Computed values

[DFT (r2SCAN)] amorphous W₅₇Ti₁₈P₂₅ (at.%) (remark: a learned potential made the glass): dens. = 13.10 g/cc, mean coordination number = 11.8, average bond distance = 2.792 Å, formation energy per atom = -0.152 eV/atom
[r²SCAN+rVV10] amorphous Hf41Zr39Al20 oxide (remark: a learned potential made the glass): dens. = 6.859 g/cc, Young's modulus = 132 GPa, average coordination number of the cations = 6.11, average bond distance = 2.071 Å, formation energy per atom = -3.59 eV/atom
[r²SCAN+rVV10] amorphous Si₀.₇₃Al₀.₂₇O₀.₃₇N (remark: a learned potential made the glass): dens. = 3.031 g/cc, Young's modulus = 216 GPa, average coordination number of the cations = 4.07, average bond distance = 1.757 Å, formation energy per atom = -1.60 eV/atom
[DFT (r2SCAN)] amorphous Co₆₃Ni₂₃Hf₁₄ (at.%) (remark: a learned potential made the glass): dens. = 10.29 g/cc, mean coordination number = 12.4, average bond distance = 2.582 Å, formation energy per atom = -0.0550 eV/atom
[r²SCAN+rVV10] amorphous (In₂O₃)₀.₄₁₈(ZnO)₀.₂₉₈(SiO₂)₀.₂₈₄ (remark: a learned potential made the glass): dens. = 5.786 g/cc, Young's modulus = 95.2 GPa, average coordination number of the cations = 4.98, average bond distance = 2.042 Å, formation energy per atom = -2.02 eV/atom
[r²SCAN+rVV10] amorphous Zr34La32Hf23Al11 oxide (remark: a learned potential made the glass): dens. = 6.390 g/cc, Young's modulus = 113 GPa, average coordination number of the cations = 6.33, average bond distance = 2.231 Å, formation energy per atom = -3.68 eV/atom
[a learned potential] amorphous Ge₃₇Te₆₃ (at.%): dens. = 5.353 g/cc, number density of atoms = 30.05 atoms/nm³, mean coordination number = 2.878
[r²SCAN+rVV10] amorphous Sn70Zn30 oxide (remark: a learned potential made the glass): dens. = 6.373 g/cc, Young's modulus = 129 GPa, average coordination number of the cations = 5.47, average bond distance = 2.050 Å, formation energy per atom = -1.72 eV/atom
[r²SCAN+rVV10] amorphous In61Ga21Mg18 oxide (remark: a learned potential made the glass): dens. = 5.981 g/cc, Young's modulus = 106 GPa, average coordination number of the cations = 5.18, average bond distance = 2.086 Å, formation energy per atom = -1.98 eV/atom
[r²SCAN+rVV10] amorphous (ZrO₂)₀.₆₀₆(Nb₂O₅)₀.₂₁₂(TiO₂)₀.₁₈₂ (remark: a learned potential made the glass): dens. = 5.033 g/cc, Young's modulus = 115 GPa, average coordination number of the cations = 6.20, average bond distance = 2.061 Å, formation energy per atom = -3.30 eV/atom
[r²SCAN+rVV10] amorphous (SnO₂)₀.₅₅₁(MgO)₀.₂₅₁(Ga₂O₃)₀.₁₀₈(In₂O₃)₀.₀₉ (remark: a learned potential made the glass): dens. = 5.804 g/cc, Young's modulus = 123 GPa, average coordination number of the cations = 5.36, average bond distance = 2.046 Å, formation energy per atom = -1.99 eV/atom
[r²SCAN+rVV10] amorphous Ge37Se63 (remark: a learned potential made the glass): dens. = 4.328 g/cc, Young's modulus = 19.2 GPa, mean coordination number = 2.71, average bond distance = 2.393 Å, formation energy per atom = -0.192 eV/atom